Computed values

r2SCAN molecular dynamics gives one impact of a neutral 25 eV Ar atom on monoclinic-phase HfO2(-111) without adsorbates (incident along the normal, aimed at a point 0.1 Å from the highest atom, which is O, on a line that passes 0.10 Å from O at the top and 1.82 Å from Hf 0.9 Å below the top, slab at 0 K, depths below the host's highest atom, negative above it) (remark: one trajectory, not a mean) a depth of the projectile (at 77.5 fs) of -0.74 Å, a depth of the projectile (at 117.6 fs) of -1.16 Å, a depth of the projectile (at 158.2 fs) of -1.69 Å, a depth of the projectile (at 197.2 fs) of -2.24 Å and a depth of the projectile (at 236.2 fs) of -2.78 Å. r2SCAN molecular dynamics gives one impact of a neutral 25 eV Ar atom on initially bare Si(100), with buckled dimers (p(2×2)), after adding 10.2 Cl per nm² (incident along the normal, aimed at a point 0.1 Å from the highest Si atom, on a line that passes 1.85 Å from Cl 1.0 Å above the top and 0.10 Å from Si at the top, slab at 0 K, depths below the host's highest atom, negative above it) (remark: one trajectory, not a mean) a depth of the projectile (at 53 fs) of -1.53 Å, a depth of the projectile (at 77.9 fs) of -2.11 Å, a depth of the projectile (at 101.9 fs) of -2.69 Å and a depth of the projectile (at 125.9 fs) of -3.27 Å.